DFT results

PbSi7C8 (space group P-4m2, tetragonal); r²SCAN (remark: without LO-TO splitting); highest optical phonon frequency at Γ: 924 cm^-1